Calculations on SiHI2 adsorbed on Si-terminated C54-TiSi2(111) with rev-vdW-DF2 yield a q$_{ads}$ (Bader) of -0.40 e, an adsorption-induced work function shift Δφ for a surface area of 1.36 nm² per adsorbate of 0.33 eV and a largest harmonic frequency of the adsorbed species of 2076 1/cm.